Calculated properties

pristine Ta(110), surface Ta atom (bonded to 10 Ta, and to O of the adsorbate; 0.1 Å above the adsorbate-free surface's top heavy atom; one of 4 alike) beside reacted O2 (split into 2 × O (on Ta)), areal coverage of 0.81 per square nanometer | r2SCAN ΔSCF on r2SCAN+rVV10 geometries (remark: other products may be lower) | Ta 4f7/2 BE (vs. E$_F$, one-point calibration to experiment): 22.32 eV | XPS chemical shift of Ta 4f7/2 from the substrate component: 0.76 eV | initial-state contribution to the Ta 4f7/2 core-level shift relative to the substrate peak: 0.85 eV | core-hole screening contribution to the Ta 4f7/2 BE shift relative to the substrate signal: -0.09 eV
clean, distorted cubic TaN(100) surface, surface Ta atom (bonded to 5 N, and to Cl and Mo of the adsorbate; 0.4 Å below the adsorbate-free surface's top heavy atom; one of 2 alike) beside intact adsorbed MoCl5, areal coverage of 0.65 per square nanometer | r2SCAN ΔSCF on r2SCAN+rVV10 geometries (remark: its lab check passed, but had no case like this; the thin slab distorts; the surface is metastable, as it has a lower form; may be in another magnetic state; the slab is probably too thin, so it may be 0.4 eV off; its calibration, in a metal, may not carry over) | Ta 4f7/2 BE (vs. E$_F$, one-point calibration to experiment): 24.11 eV
amorphous Ta$_2$O$_5$ with a surface OH density of 4.7 nm⁻², surface Ta atom (bonded to 6 O; 3.8 Å below the adsorbate-free surface's top heavy atom) beside intact adsorbed MoO2Cl2, areal coverage of 0.79 per square nanometer | HSE06 ΔSCF on r2SCAN+rVV10 geometries (remark: its lab check passed, but had no case like this; one small patch, and a learned potential made the glass; the surface is metastable, as it has a lower form; its calibration, in a metal, may not carry over; less sure for a transition metal in a compound) | E$_B$(Ta 4f7/2) (adsorbate-free surface E$_{vac}$ = 0, calibrated to one experimental line): 31.06 eV